Within HSE06, AsCuFSr in P4/nmm, no. 129 (+3.38% shear strain between [100] and [001]) is found to have a calculated band gap of 0.00 eV.